Computed values

B2 ScRh in Pm-3m, #221, neutral Rh-on-Sc antisite defect (RhSc), 32-atom cell, Rh-rich by GGA-PBEsol -> E_form 0.17 eV